Computed values

| Crystal | Symmetry | System | Functional | Remark | Surface energy [J/m2] | experiment |
|---|---|---|---|---|---|---|
| herzenbergite (SnS) | - | (010) face, 4.0 Å slab | DFT-PBE | - | 0.23 | - |
| orthorhombic ScLaO3 | #62 | (001) face, 8.5 Å slab | MACE-MPA-0 (machine-learned potential) | - | 1.11 | - |
| rhombohedral HgMgS2 | #160 | (11-20) face, 4.1 Å slab | PET-MAD-S 1.6 (machine-learned potential) | - | 0.30 | - |
| monoclinic Pb3Se2Te | #15 | (010) face, 6.6 Å slab | DFT-PBEsol | - | 0.52 | - |
| In2AlP3 | Cc | (010) surface, 10.5 Å film | PBEsol+D3(BJ) | doubtful: it includes the strain energy of another functional's geometry | 0.94 | - |
| AuCuSn2 | Pnnm | (010) surface, 14.6 Å film | PET-OMat-S (machine-learned potential) | - | 0.58 | - |
| hcp Sr | - | (10-10) face, 10.8 Å slab | DFT-PBEsol | - | 0.40 | - |
| SrZrO2 | R3m | (11-20) surface, 3.6 Å film | DFT-PBEsol | - | 0.50 | - |
| rhombohedral CdLi4P2 | #166 | (11-20) face, 4.4 Å slab | DFT-PBE | - | 0.45 | - |
| cubic SnOS | #198 | (001) face, 5.7 Å slab | DFT-PBE | doubtful: it includes the strain energy of another functional's geometry | 0.12 | - |
| tetragonal RhLaSi3 | #107 | (100) face, 4.2 Å slab | optB88-vdW | doubtful: it includes the strain energy of another functional's geometry | 1.31 | - |
| orthorhombic TiWO4 | #31 | (100) face, 5.7 Å slab | DFT-r2SCAN | - | 1.26 | - |
| B2 MnNi | - | (110) face, 10.3 Å slab | DFT-r2SCAN | doubtful: it includes the strain energy of another functional's geometry | 2.03 | - |
| monoclinic CoGe | #12 | (100) face, 5.8 Å slab | MACE-MPA-0 (machine-learned potential) | - | 1.69 | - |
| C54 TiSi2 | #70 | (010) face, 4.1 Å slab | DFT-PBE | - | 1.90 | - |
| orthorhombic Co2Hf3Ge3 | #63 | (001) face, 6.6 Å slab | SevenNet-l3i5 (machine-learned potential) | - | 1.39 | - |
| monoclinic GeSiO4 | #14 | (001) face, 9.4 Å slab | PBE+D3(BJ) | doubtful: it includes the strain energy of another functional's geometry | 1.92 | - |
| orthorhombic Cu3AgCo | #44 | (010) face, 5.5 Å slab | EAM (force field) | - | 1.53 | - |
| MnFe2Co | P4mm | (110) surface, 5.9 Å film | DFT-PBEsol | - | 2.99 | - |
| B2 AlRu | - | (110) face, 4.2 Å slab | PET-OMat-S (machine-learned potential) | - | 2.23 | - |
| TiO2-II | Pbcn | (010) surface, 11.0 Å film | MACE-MPA-0 (machine-learned potential) | - | 0.75 | TiO2 (rutile, P42/mnm): mean surface energy 2.2 J/m² (anhydrous surface) |
| tetragonal Ca4PSbO | #107 | (100) face, 6.8 Å slab | DFT-PBEsol | - | 0.93 | - |
| Ag2CuSn | P21/m | (010) surface, 7.0 Å film | PBEsol+D3(BJ) | doubtful: it includes the strain energy of another functional's geometry | 1.51 | - |
| α′-InAg3 | - | (111) face, 9.8 Å slab | PET-OMAD-S (machine-learned potential) | - | 0.79 | - |
| tetragonal ZnMgO2 | #123 | (110) face, 8.6 Å slab | DFT-PBEsol | doubtful: it includes the strain energy of another functional's geometry | 0.92 | - |
| trigonal Mo2NbCN2 | #156 | (11-20) face, 4.4 Å slab | DFT-PBE | - | 2.67 | - |
| cubic NiP2 | #205 | (001) face, 10.8 Å slab | MACE-MPA-0 (machine-learned potential) | - | 0.91 | - |
| tetragonal ZrHfO4 | #88 | (110) face, 5.4 Å slab | MACE-MPA-0 (machine-learned potential) | - | 1.47 | - |
| cubic Al3Cu | #221 | (111) face, 4.5 Å slab | DFT-PBEsol | - | 0.97 | - |
| cuprite (Cu2O) | - | (111) face, 9.8 Å slab | PBEsol+U | doubtful: it includes the strain energy of another functional's geometry | 0.96 | - |
| tetragonal SeS | #123 | (001) face, 8.2 Å slab | DFT-r2SCAN | doubtful: it includes the strain energy of another functional's geometry | 0.11 | - |
| orthorhombic PtZrSi2 | #31 | (100) face, 4.1 Å slab | BLYP | doubtful: it includes the strain energy of another functional's geometry | 0.62 | - |